Calculated properties

Compound	Space group	Case	Functional	Remark	Result	expt.
CoSi2	I4/mmm, #139	-	GFN1-xTB (tight binding)	-	arithmetic mean of the Voigt and Reuss shear moduli 38.42 GPa; polycrystalline Young's modulus (Hill) 106.1 GPa; energy relative to the fluorite phase 304.3 meV/atom	CoSi2 (Fm-3m): Young's modulus 160 GPa
HfNbTi2Si4	Pmm2, #25	P = 3 GPa	DFT (PBE)	-	cell volume per atom 15.4 A^3/atom	-
GaAlP2	P3m1	+0.5% uniaxial strain along [0001]	r2SCAN meta-GGA	-	mh* (harmonic average over directions) 0.340 m_e; strain energy Es 0.288 meV/atom; σ_uniaxial (tensile > 0) 0.897 GPa	-
Hg2Zn3SeTe4	Imm2	-	Stillinger-Weber (force field)	-	cell volume per atom 29.2 A^3/atom	-
ZnSnSe2	Pm	-	MACE-MPA-0 (machine-learned potential)	-	cell volume per atom 27.7 A^3/atom	-
CoPd3Ni2Si3	I-4m2	at 3 GPa	r2SCAN meta-GGA	-	cell volume per atom 14.0 A^3/atom	-
CsNaNiF6	F-43m, #216	-	HSE06 hybrid DFT	-	calculated minimum direct band gap 4.255 eV	-
HfZrN2	P4/mmm, #123	-	MS2	-	formation energy -1.86 eV atom⁻¹	-
hcp Mg	-	-2.4% biaxial (11-20) strain at constant perpendicular cell length	vdW-DF-cx	-	calculated energy band gap 0.00 eV	unstrained Mg (hex, P63/mmc): band gap 0 eV (a metal, no gap)
ferroelectric LiNbO3	R3c	-3% uniaxial strain along [1-100], other dimensions held	DFT (PBEsol)	-	mh* (harmonic average over directions) 1.920 m_e; strain energy Es 6.293 meV/atom; σ_uniaxial (tensile > 0) -6.571 GPa	-
In6GeS	P-6m2	at 1 GPa	DFT (PBE)	-	cell volume per atom 30.8 A^3/atom	-
rhodochrosite (MnCO3)	R-3c, #167	-1.5% biaxial (10-10) strain at constant perpendicular cell length	r2SCAN meta-GGA	-	electron effective mass m* 1.30 m_e	-
Y3Sc2AlN6	Cm, #8	-	MACE-MPA-0 (machine-learned potential)	-	arithmetic mean of the Voigt and Reuss shear moduli 86.45 GPa; polycrystalline Young's modulus (Hill) 222.4 GPa; νH 0.286; speed of sound (longitudinal, polycrystalline) 7.574 km s⁻¹; polycrystalline shear wave velocity 4.143 km s⁻¹; θD from elastic constants 587.3 K	-
SnSiO4	P21, #4	-	DFT (PBEsol)	-	calculated minimum direct band gap 2.516 eV	-
CsK4	C2/m, #12	in the unit cell of CsRb4	RPBE	doubtful	D(EF) 0.773 states/eV per atom	-
ZrTiSi2	Pmmn	at 12 GPa	DFT (PBEsol)	-	cell volume per atom 15.0 A^3/atom	-
SrCaF4	Imma, #74	-	DFT-LDA	-	cell volume per atom 14.0 A^3/atom	-
Al4AsSb3	Cm, #8	under biaxial strain of +1.5% in the (010) plane	PET-OMat-S (machine-learned potential)	-	strain energy Es 4.159 meV/atom; average in-plane stress (σxx + σyy)/2 (tensile > 0) 1.572 GPa	-
Zr3SnS8	-	sheet	DFT (PBE)	-	lattice parameter a 7.400 Å; mean distance to the closest neighbouring atom 2.582 Å; out-of-plane distance between the outermost atoms 2.930 Å	-
PbTiBr6	-	sheet, +1.6% uniaxial strain along the shortest lattice vector	DFT (PBE)	-	calculated energy band gap 1.48 eV	-
CuAu-type NiPt	-	AFM stacking of FM (110) layers	DFT-LDA	doubtful: it includes the strain energy of another functional's geometry	energy with respect to the ferromagnetically initialized state -10.31 meV per Ni atom	-
Y2GeSiO7	Cm, #8	uniaxial strain ∥ [001]: +2%	MACE-MPA-0+D3(BJ) (machine-learned potential)	-	strain energy Es 1.804 meV/atom; σ_uniaxial (tensile > 0) 2.144 GPa	-
NaMg4Sc	F-43m, #216	uniaxial strain ∥ [111]: +2.4%	DFT (PBEsol)	-	cell volume per atom 25.1 A^3/atom	-
HfS2	P63mc	-	SCAN	doubtful: it includes the strain energy of another functional's geometry	formation energy -1.81 eV atom⁻¹	-
HfV	P-6m2	-	DFT (PBE)	without LO-TO splitting	maximum zone-center phonon frequency (no LO-TO splitting) 198 cm^-1	-
YGa2AlO6	Cm	-	r2SCAN meta-GGA	-	formation energy -2.74 eV atom⁻¹	-
CrMoO6	P4/mmm, #123	-	DFT (PBE)	-	cell volume per atom 12.9 A^3/atom	-
Al2NP	P3m1, #156	P = 15 GPa	PBE+D3	without LO-TO splitting	maximum zone-center phonon frequency (no LO-TO splitting) 716 cm^-1	-
PbFe2HfO6	R32, #155	in the unit cell of BaFe2HfO6	DFT (PBEsol)	doubtful	spin polarization near the Fermi level -62.50 %	-
YGa5N6	Cm, #8	-	DFT (PBEsol)	-	⟨d⟩ from the Y site to its 4 NNs 2.173 Å	-
LiRh3Co2O8	R3m	-	PBE+U	-	largest atomic spin magnetic moment 2.640 μ_B	-
CrTiCN	R3m, #160	under biaxial strain of -2% in the (0001) plane	PET-OMat-S (machine-learned potential)	not the ground state	cell volume per atom 9.1 A^3/atom	-